{"compound": "VPd2Au2", "space_group": "I4/mmm", "system": "neutral V-on-Au antisite, 25-atom cell, from the pure elements", "method": "DFT-PBEsol", "defect formation energy [eV]": 0.10}
{"compound": "trigonal Hf2TiS2Se4", "space_group": "#164", "system": "niobium atom occupying a hafnium lattice site, 1-in-8 replacement", "method": "rev-vdW-DF2", "density of states within about 0.4 eV of the Fermi energy [states/eV per atom]": 0.378}
{"compound": "orthorhombic Zr4PN2", "space_group": "#63", "system": "oxygen atom occupying a nitrogen lattice site, 1-in-8 replacement", "method": "MS-PBEl", "remark": "doubtful: it includes the strain energy of another functional's geometry", "energy of substitution [eV]": -1.41}
{"compound": "rhombohedral MgCdSTe", "space_group": "#160", "system": "(11-20)-oriented surface, film thickness 6.5 Å", "method": "DFT-r2SCAN", "E_vac − E_VBM [eV]": 5.75}
{"compound": "tetragonal In4GaNAs4", "space_group": "#82", "system": "(100)-oriented surface, film thickness 4.5 Å", "method": "HSE03", "electron affinity (EA) [eV]": 4.36}
{"compound": "cubic magnesium ruthenium rhodium silicide (MgRuRhSi)", "space_group": "#216", "method": "SevenNet-l3i5 (machine-learned potential)", "longitudinal sound velocity v_l (polycrystalline) [km/s]": 5.684, "transverse elastic wave velocity in the polycrystal [km/s]": 2.507, "Debye temperature Θ_D from the average sound velocity [K]": 353.6}
{"compound": "orthorhombic InGa5P2As4", "space_group": "#25", "method": "DFT-HSE06", "calculated largest eigenvalue gap in the neighborhood of the Fermi level [eV]": 1.401, "calculated E_gap (HOMO-LUMO) [eV]": 1.401}
{"compound": "trigonal cesium lead fluoride (Cs2PbF6)", "space_group": "#164", "system": "(11-20)-oriented surface, film thickness 12.8 Å", "method": "GAM", "electron affinity (EA) [eV]": 4.24}
{"compound": "TaPtS2Se2", "space_group": "Cm", "method": "BEEF-vdW", "density of states within about 0.2 eV of the Fermi energy [states/eV per atom]": 0.641}
{"compound": "tetragonal Sr4CaZn intermetallic", "space_group": "#123", "method": "r²SCAN+SOC", "volume per atom [Å³ per atom]": 44.6}
{"compound": "tetragonal VAu3 intermetallic", "space_group": "#129", "system": "(100)-oriented surface, film thickness 9.3 Å", "method": "DFT-PBEsol", "work function [eV]": 4.82}
{"compound": "rhombohedral K2MgC2O6", "space_group": "#166", "system": "sodium atom occupying a magnesium lattice site, 1-in-4 replacement", "method": "r²SCAN+D4", "remark": "doubtful: the moment doesn't fit the electron count, so bands are partly filled on this k-mesh", "net spin magnetisation per cell [μB]": 0.774, "largest atomic spin magnetic moment [μB]": 0.029}
{"compound": "IrInO4", "space_group": "P21/c", "system": "(001) surface, 5.2 Å film", "method": "DFT-r2SCAN", "E_vac − E_VBM [eV]": 5.99}
{"compound": "orthorhombic aluminum vanadium oxide (Al2VO5)", "space_group": "#63", "method": "DFT-PBEsol", "remark": "without LO-TO splitting", "ω_max(Γ) [cm⁻¹]": 862}
{"compound": "wurtzite BP", "system": "cobalt atom occupying a boron lattice site, 1-in-24 replacement", "method": "DFT (LDA)", "remark": "doubtful: it includes the strain energy of another functional's geometry", "energy of substitution [eV]": 2.50}
{"compound": "hexagonal hafnium nickel phosphide (HfNiP)", "space_group": "#187", "system": "iron atom occupying a nickel lattice site, 1-in-12 replacement", "method": "DFT-r2SCAN", "cell parameter a [Å]": 3.730, "unit-cell parameter c [Å]": 3.573, "avg. dopant–NN distance (3 neighbors) [Å]": 2.176, "relative change in mean atomic volume [%]": 0.087}